DFT results

We ran vdW-DF-C09 on a neutral C-on-N antisite defect (CN) in Nb2CN [No. 187] (32-atom cell) and found that its density of states within about 0.4 eV of the Fermi level is 0.420 states/eV per atom.